{"compound": "Li2Be2MnAl2O7", "space_group": "P3m1", "method": "r2SCAN+U", "density [g/cm³]": 3.66, "formation energy with respect to competing phases [meV/atom]": 63}
{"compound": "Cr3Pd", "space_group": "Cmmm", "method": "r2SCAN meta-GGA", "volume per atom [Å³ per atom]": 14.1}
{"compound": "NiMo2O6", "space_group": "Pbcn", "method": "HSE06 hybrid DFT", "computed E_g^dir [eV]": 1.40, "density [g/cm³]": 5.92}
{"compound": "AlPO4", "space_group": "I4/m", "method": "HSE06 hybrid DFT", "computed E_g^dir [eV]": 4.41}
{"compound": "ZnSc2CrO6", "space_group": "P-1", "method": "r2SCAN+U", "formation energy [eV per atom]": -2.87}
{"compound": "Mn3FeGe3", "space_group": "P-31m", "method": "r2SCAN meta-GGA", "remark": "the magnetic order is undecided", "maximum on-site magnetic moment [Bohr magnetons]": 3.48, "magnetic polarization J [T]": 1.35, "magnitude of the spin polarisation P at the Fermi energy [%]": 20, "ferromagnetic stabilization energy relative to the lowest competing magnetic order [meV per magnetic atom]": 3}
{"compound": "BiPa2S6", "space_group": "P-3", "method": "r2SCAN+rVV10", "density [g/cm³]": 7.46, "formation energy with respect to competing phases [meV/atom]": -20, "cohesive energy per atom [eV per atom]": 5.30}
{"compound": "MnGeO4", "space_group": "Pmn21", "method": "r2SCAN+U", "incompressibility [GPa]": 251}
{"compound": "MnTcF6", "space_group": "Pmn21", "method": "r2SCAN+U", "volume per atom [Å³ per atom]": 14.3}
{"compound": "Ba4CoS5", "space_group": "Pmc21", "method": "r2SCAN meta-GGA", "density [g/cm³]": 4.35, "formation energy with respect to competing phases [meV/atom]": 24, "cohesive energy per atom [eV per atom]": 4.79}
{"compound": "Cs2NaMo3O9F3", "space_group": "R3", "method": "r2SCAN+rVV10", "net magnetization [μB per atom]": 0.00}
{"compound": "NbMoO4", "space_group": "I41md", "method": "r2SCAN+U", "incompressibility [GPa]": 215}